{"compound": "zincblende SiGe", "space_group": "F-43m, cubic", "system": "point defect H_Ge, 1/27 substitution", "method": "r²SCAN+SOC", "remark": "doubtful: it includes the strain energy of another functional's geometry", "ΔE_sub [eV]": 2.9}
{"compound": "Pd5Se2", "space_group": "P-1", "method": "HSE06", "density of states N(E) averaged over approximately EF ± 0.4 eV [states/eV per atom]": 0.414}
{"compound": "K2CdO2", "space_group": "Pbcn, orthorhombic", "system": "point defect Sr_K, 1/16 substitution", "method": "AM05", "remark": "doubtful: it includes the strain energy of another functional's geometry", "ΔE_sub [eV]": -1.3}
{"compound": "V2Se3", "system": "neutral point defect Vac_Se (site 1 of 3) in a sheet, 30-atom cell, V-rich growth conditions", "method": "HSE06", "remark": "doubtful: it includes the strain energy of another functional's geometry", "defect formation energy [eV]": 1.9}
{"compound": "Pt5Pd4", "space_group": "Immm, orthorhombic", "system": "(010)-oriented surface, 4.1 Å slab", "method": "r2SCAN", "average nearest-neighbor distance [Å]": 2.643, "distance between the top and bottom atomic planes of the slab [Å]": 2.612, "shortest interatomic contact [Å]": 2.598}
{"compound": "Nb3Au2", "space_group": "I4/mmm, tetragonal", "system": "point defect Ca_Au, 1/10 substitution", "method": "TM", "remark": "doubtful: it includes the strain energy of another functional's geometry", "ΔE_sub [eV]": 1.5}
{"compound": "Hf3Au2CuAl3", "space_group": "P31m, trigonal", "method": "r2SCAN", "density of states N(E) averaged over approximately EF ± 0.4 eV [states/eV per atom]": 0.407}
{"compound": "Ir2CoGe4", "space_group": "C2/m, monoclinic", "system": "(110)-oriented surface, 9.8 Å slab", "method": "r2SCAN", "electron work function [eV]": 4.8}
{"compound": "AuCu I", "method": "r²SCAN+SOC", "density of states N(E) averaged over approximately EF ± 0.4 eV [states/eV per atom]": 0.288}
{"compound": "Ti4GaGe7", "space_group": "C2, monoclinic", "system": "neutral point defect Ga_Ge (site 5 of 5), 48-atom simulation cell", "method": "r2SCAN", "density of states N(E) averaged over approximately EF ± 0.4 eV [states/eV per atom]": 0.288}
{"compound": "CaAgSeCl", "space_group": "R-3m, rhombohedral", "system": "point defect Mg_Ag, 1/8 substitution", "method": "r²SCAN+D3(BJ)", "cell parameter a [Å]": 4.249, "lattice constant c [Å]": 37.21, "mean dopant-site bond length (CN = 7) [Å]": 2.817, "change in cell volume per atom [%]": 0.323}
{"compound": "GeC", "space_group": "P3m1, trigonal", "system": "point defect Ga_Ge (site 5 of 5), 1/15 substitution", "method": "LDA", "remark": "doubtful: it includes the strain energy of another functional's geometry", "ΔE_sub [eV]": 0.9}